hydroxylated hexagonal La2O3(0001) surface with 10.0 OH/nm², band of the Mo-O stretch of O bonded to La and Mo (one mode per cell) at the reacting site after the step O-H* + MoO2Cl2 → O-MoO2Cl* + HCl, 1.2 nm² surface cell by rev-vdW-DF2 (remark: not checked against measurements; one of several forms of this termination; the product may have lower forms) -> IR intensity per cell with the field normal to the surface 37 km/mol
hydroxylated α-Al2O3(0001) surface with 15.3 bridging OH groups per nm², band of the skeletal bend at CH bonded to two C (mixed with the C-C stretch of CH bonded to two C; bend of CH bonded to two C; the highest in wavenumber of 4 such; one mode per cell) at the reacting site after the step O-H* + SiPh(OMe)3 → O-SiPh(OMe)2* + MeOH, 1.4 nm² surface cell by r2SCAN+rVV10 (remark: not checked against measurements; the product may have lower forms) -> IR intensity per cell with the field normal to the surface 0.9 km/mol